Computed values

| Formula | Case | Functional | Remark | Result |
|---|---|---|---|---|
| a-In–Ga–Zn–O with cation ratio In:Ga:Zn = 2:1:1 | Ga atom (bonded to 5 O; 2.58 Å from the defect) at two interstitial H from a split H2 (charge 0; as one H on metal and a hydroxyl; the metals nearest to either H are In at 1.7 Å, Zn at 2.5 Å, Ga at 2.6 Å, In at 2.6 Å and Ga at 3.0 Å) | LAK on r2SCAN geometries | such values missed their lab check; a learned potential made the glass; the structure isn't a minimum in HSE06; the sign means little, as η is near 1 | quadrupole coupling C_Q of ⁷¹Ga 21.6 MHz |
| amorphous Ga-Zn oxide (Ga:Zn = 5:1) | Ga atom (bonded to 4 O; 2.93 Å from the defect) at an O vacancy holding two H (charge +2; as one H on metal and a hydroxyl; the missing O was bonded to 3 Ga; nearest metals Ga at 1.9 Å, Ga at 2.0 Å, Ga at 2.1 Å, Zn at 3.0 Å and Ga at 3.1 Å) | r2SCAN meta-GGA | such values missed their lab check; a learned potential made the glass | quadrupole coupling C_Q of ⁷¹Ga 22.6 MHz; field-gradient asymmetry η 0.26 |